Simulation summary

Hf2 N4 Zr3 (C2/m), neutral Vac_N defect, in the nitrogen-rich limit by r2SCAN -> formation energy 3.65 eV
LaBi3S6 (P21/m) by HSE06 -> theoretical band-gap energy 2.00 eV
Tb3Mn2C6 (P63/m) by r2SCAN -> incompressibility 142 GPa
Al1 C2 Ti4 Tl1 (P-6m2) by r2SCAN -> rigidity modulus 109 GPa, modulus of elasticity 260 GPa
In2 N1 Zr6 (Fm-3m), F_i defect by r2SCAN -> binding energy of a single interstitial F atom 3.65 eV, partial atomic volume of a single added F atom 4.9 Å3, ΔM_tot of the cell on adding one F atom -7.96 Bohr magnetons
FeB-type TiSi, O_i defect by r2SCAN -> binding energy of a single interstitial O atom 1.39 eV, partial atomic volume of a single added O atom 10.3 Å3, ΔM_tot of the cell on adding one O atom 0.00 Bohr magnetons
Ge1 S3 Si1 (P2_1/c) by r2SCAN+rVV10 -> ΔHf -0.55 eV/atom
Cu1 Te3 Y4 (Cmmm), (2 0 1)-oriented surface by the study of adsorption in HSE06 (starting from r2SCAN's structures) -> adsorption energy E_ads of CO calculated with the HSE06 hybrid functional -1.81 eV
C7 S8 Sb1 Y16 (P-1) by HSE06 -> theoretical band-gap energy 0.00 eV
Mg12 Nd1 (I4/mmm), (2 1 1)-oriented surface by r2SCAN -> surface formation energy 0.89 J/m^2
Ta4AlC3 MAX phase, single ytterbium impurity atom by r2SCAN -> ytterbium heat of solution -1.29 eV, Yb solution enthalpy at saturation -0.13 eV, Yb solute misfit volume ΔV 2.3 Å3
Ag23 Cu1 O32 P8 (I-4) by HSEsol -> mean atomic volume 13.2 Å3/atom